DFT results

RbKRuF6 [P312] by r2SCAN → electrons per atom (filled shells, F 2p) 5.6, band centre from the valence band top (filled shells, F 2p) -4.71 eV
LaCuAl6 [P4/mmm] by r2SCAN → electrons per atom (filled shells, La 5d) 2.2, band centre from the Fermi level (filled shells, La 5d) -2.74 eV, electrons per atom (filled shells, La 4f) 0.2, band centre from the Fermi level (filled shells, La 4f) -1.44 eV, electrons per atom (filled shells, Cu 3d) 9.7, band centre from the Fermi level (filled shells, Cu 3d) -4.39 eV
ZrNi4 [C2/m] by r2SCAN → electrons per atom (filled shells, Zr 4d) 3.1, band centre from the Fermi level (filled shells, Zr 4d) -2.77 eV, electrons per atom (filled shells, Ni 3d) 8.8, band centre from the Fermi level (filled shells, Ni 3d) -2.07 eV
MgZrRuSn [F-43m] by r2SCAN → electrons per atom (filled shells, Sn 5p) 3.3, band centre from the valence band top (filled shells, Sn 5p) -3.34 eV